Computed values

DFT-r2SCAN run on LiNiIrGe (F-43m) finished: formation energy from the elements = -0.37 eV atom⁻¹